Calculated properties

r2SCAN run on Sc2InGaO6 [R3] finished: formation energy from the elements = -2.9 eV/atom
LDA run on Co₄SiGe [P2₁/m], (010)-oriented surface, 5.6 Å slab finished: E_vac − E_F = 4.9 eV
r2SCAN run on α-WSi₂, arsenic at the silicon position (As_Si), 1/18 substitution (remark: doubtful: it includes the strain energy of another functional's geometry) finished: substitution energy E_sub = 1.4 eV
PW91 run on Nb [Im3̄m] finished: near-Fermi-level density of states (DOS, window half-width ≈ 0.4 eV) = 1.379 states/eV per atom
r2SCAN run on Lu₂Si₃N₄O₃ [P4̄2₁m], (100)-oriented surface, 7.6 Å slab finished: specific surface energy = 2.7 J/m2
PBE run on SnGe [P6₃mc], (101̄0)-oriented surface, H-terminated 3.7 Å slab (remark: doubtful: it includes the strain energy of another functional's geometry) finished: γ (relative to bulk and molecular H₂) = 0.358 J/m2
PBE0@PBE run on SiGe [C2/m], (100)-oriented surface, H-terminated 11.9 Å slab finished: E_vac − E_VBM = 5.1 eV
PET-MAD-S 1.6 (machine-learned potential) run on MoWReO₉ [P3m1] finished: shear modulus (VRH average) = 114.6 GPa, Young's modulus (Voigt–Reuss–Hill average) = 293.2 GPa, maximum phonon frequency at Γ (simulation cell) = 1011 cm⁻¹, ν_VRH = 0.280, polycrystalline P-wave velocity = 7.729 km/s, transverse wave speed c_T in a polycrystalline solid = 4.275 km/s
PBEsol run on Sn₅Ba, film, in (112̄0) orientation,, thickness ≈ 8 Å (remark: doubtful) finished: near-Fermi-level density of states (DOS, window half-width ≈ 0.2 eV) = 0.693 states/eV per atom
PBE run on Al₂GaAs₃ [Imm2] finished: K_0 = 65 GPa
LDA run on YSc2Al2N5 [Immm] finished: direction-averaged hole mass m_h (harmonic mean) = 0.396 mₑ
PBEsol run on 2H-SiC, gallium at the silicon position (Ga_Si), x_Ga = 5.56% (remark: doubtful) finished: total spin magnetic moment of the cell = 0.152 μB, largest on-site spin moment = 0.008 μB
PET-OMat-S (machine-learned potential) run on tetragonal ZrO₂, neutral oxygen-site vacancy (V_O), Zr-rich case, periodic cell with 24 atoms finished: ΔE_f = 0.8 eV
MACE-MPA-0+D3(BJ) (machine-learned potential) run on ZnCdO₂ [Pmc2₁], (010)-oriented surface, 18.2 Å slab finished: specific surface energy = 1.0 J/m2
PBEsol run on Ta₄ZrC₅ [R3̄m], neutral carbon-site vacancy (V_C) (site 3 of 3), pure-element reservoirs, 40-atom supercell finished: ΔE_f = 0.5 eV
PBE+D3(BJ) run on HgCdCl₄ [C2/m], 2D form, 2-layer finished: theoretical minimum direct band gap = 2.562 eV